Simulation summary

α-cristobalite SiO2(101) surface with 4.9 single silanol groups per nm², band of the antisymmetric Si-O stretch of O bonded to C and Si (mixed with the O-C stretch of CH3 bonded to O; one mode per cell) at the reacting site after the step O-H* + SiPh(OMe)3 → O-SiPh(OMe)2* + MeOH, 1.6 nm² supercell
functional: rev-vdW-DF2
remark: the product may have lower forms
mean internuclear distance r of the bonds taking part in the stretch: 1.654 Å

hydroxylated (-111) surface of monoclinic HfO2 with 2.3 terminal OH/nm² and 2.3 bridging OH/nm², band of the Hf-O stretch of O bonded to Hf and Mo (mixed with the Hf-O stretch of OH bonded to three Hf; the lower in wavenumber of 2 such; one mode per cell) at the reacting site after the step O-H* + O-MoO2Cl* → (O)2MoO2* + HCl (earlier: MoO2Cl2 binds at O-H and loses Cl as HCl), 1.3 nm² supercell
functional: rev-vdW-DF2
remark: other bonds also changed, which the equation doesn't show; the product may have lower forms
mean internuclear distance r of the bonds taking part in the stretch: 2.128 Å

β-Si3N4(0001) with NH2 and NH coverages of 6.0 and 6.0 nm⁻², band of the C-C stretch of CH3 bonded to C (mixed with the Si-N stretch of NH bonded to Hf and Si; N-C stretch of CH2 bonded to C and N; the lower in wavenumber of 2 such; one mode per cell) at the reacting site before the step N-Hf(NH2)(NEtMe)2* + NH3 → N-Hf(NH2)2(NEtMe)* + HNEtMe (earlier: Hf(NEtMe)4 binds at N-H and loses NEtMe as HNEtMe, then NH3 replaces the grafted group's NEtMe with NH2, releasing HNEtMe), 1.5 nm² supercell
functional: r2SCAN+rVV10
mean internuclear distance r of the bonds taking part in the stretch: 1.530 Å
interatomic force constant along the bond axis, from the Cartesian Hessian: 16.8 eV/Å²
relative weight of the specified vibration in the band: 26 %